DFT results

the reaction Al(C2H5)2(dmap)* → Al(C2H5)(dmap)* + C2H5* on Al/Cu-terminated θ-CuAl2(101), dmap: 1-dimethylamino-2-propoxide by optB88-vdW//rev-vdW-DF2 (remark: the same calculation in rev-vdW-DF2 missed its lab check) → transition-state energy relative to the adsorbed reactant 0.70 eV, transition-state energy relative to the gas-phase reactant -1.03 eV
vacant O site in amorphous In–Ga–Zn oxide (In:Ga:Zn = 2:1:2) by HSE06 (relaxed in HSE06) (remark: a learned potential made the glass; not checked against measurements; the RPA puts such levels lower in energy) → sample-to-sample standard deviation of the +2/0 charge-state transition level, between the ground-state sites of each charge 0.17 eV